* K3Sn3Sb2As in Cmc21: r2SCAN+rVV10 hot-hole cooling rate due to polar phonons 0.233 eV/ps, polar LO-phonon emission time τem of hot holes 39.6 fs, hot-hole mass 0.515 m0, 1/ε∞ − 1/ε_0 entering the cooling rate 0.0214